| Crystal | System | Theory | Remark | φ(r = 2 Å) | φ(r = 2.2 Å) |
|---|---|---|---|---|---|
| two-atom system of uncharged Mn and Mo in free space | state: lowest found, ratio: interaction energy / unscreened nuclear repulsion energy | scalar-relativistic r2SCAN | not checked against measurements | -4.69e-05 | -0.000100 |